DFT results

MoCl<sub>5</sub> on O-precovered Ru(0001) (quarter monolayer, hcp hollows, 2×2 periodicity) (molecular adsorption, coverage 0.99 nm⁻²) was studied in rev-vdW-DF2 (remark: at best metastable, as a reacted form is lower in r2SCAN+rVV10), where its min. d(Mo–O), adsorbate Mo to surface O equals 2.04 Å. Within r2SCAN+rVV10, MoO<sub>2</sub>Cl<sub>2</sub> adsorbed on the clean m-WO<sub>3</sub>(001) surface (molecular adsorption, coverage 0.92 nm⁻²) is found to have a min. d(Mo–O), adsorbate Mo to surface O of 2.22 Å, a min. d(O–W), adsorbate O to surface W of 2.21 Å, a largest change in Mo-O bond length on adsorption of 0.070 Å and a largest change in Mo-Cl bond length on adsorption of 0.044 Å. Within r2SCAN+rVV10, MoO2Cl2 adsorbed on hydroxylated monoclinic HfO2(-111), with 2.3 terminal OH, 2.3 bridging OH and 2.3 H2O per nm² (coverage 0.76 per nm², intact) (remark: a bond of the surface opens) is found to have a min. d(Mo–O), adsorbate Mo to surface O of 2.01 Å, a min. d(O–Hf), adsorbate O to surface Hf of 2.19 Å, a shortest H···Cl hydrogen-bond distance (surface O-H donor) of 2.05 Å, a largest change in Mo-Cl bond length on adsorption of 0.297 Å and a largest change in Mo-O bond length on adsorption of 0.093 Å. MoCl5 adsorbed on hydroxylated anatase TiO2(001), with 4.7 terminal OH per nm² (coverage 0.78 per nm², intact) was studied in r2SCAN+rVV10 (remark: the real surface's reconstruction is left out), where its min. d(Mo–O), adsorbate Mo to surface O equals 2.14 Å, its shortest H···Cl hydrogen-bond distance (surface O-H donor) equals 2.37 Å and its largest change in Mo-Cl bond length on adsorption equals 0.118 Å. MoCl<sub>5</sub> adsorbate on non-crystalline SiO<sub>2</sub> with an areal density of 4.1 OH groups per nm² (molecular adsorption, coverage 0.69 nm⁻²) was studied in r2SCAN+rVV10 (remark: one small patch, and a learned potential made the glass; the surface is metastable, as it has a lower form), where its min. d(Mo–O), adsorbate Mo to surface O equals 2.23 Å, its shortest H···Cl hydrogen-bond distance (surface O-H donor) equals 2.18 Å and its largest change in Mo-Cl bond length on adsorption equals 0.125 Å. MoCl<sub>5</sub>-adsorbed hydroxylated α-Al<sub>2</sub>O<sub>3</sub> (0001) surface, 15.3 bridging OH groups/nm² (molecular adsorption, coverage 0.73 nm⁻²) was studied in r2SCAN+rVV10 (remark: at best metastable, as a reacted form is lower in r2SCAN+rVV10; a bond of the surface opens), where its min. d(Mo–O), adsorbate Mo to surface O equals 1.99 Å, its shortest H···Cl hydrogen-bond distance (surface O-H donor) equals 2.12 Å and its largest change in Mo-Cl bond length on adsorption equals 0.166 Å.